Compound & Space group & Method & Volume [Å³/atom] \\
\hline
MnHf$_{2}$TaN$_{5}$ & Cm & r²SCAN & 13 \\